Calculated properties

Si₃₂P₄O₇₄ model of phosphosilicate glass with one phosphorus atom per eight silicon atoms, reaction P-O + H2S → P-SH + H-O of one molecule with one P-O bond, attack on P in one PO4 unit, breaking a representative 1.55 Å bond to the O that bridges 1 P and 1 Si at 152° / r2SCAN+rVV10 (remark: the glass is a bond-switching model; other bonds change too; the highest of 2 saddles; a higher saddle may lie on the way) / zero-point correction to the transition-state energy (relative to the free gas and the empty glass) 0.09 eV
LaAlO₃ glass, reaction La-O + CH3OH → La-OCH3 + H-O of one molecule with one La-O bond, at one representative 2.33 Å La–O bond, attacked La coordinated by 7 O, leaving O by 1 Al and 2 La at 98° and 131° to that bond / r2SCAN+rVV10 (remark: a learned potential made the glass; other bonds change too; the attacked bond doesn't fully break; includes a lasting rearrangement of the glass; a higher saddle may lie on the way) / zero-point correction to the transition-state energy (relative to the free gas and the empty glass) 0.02 eV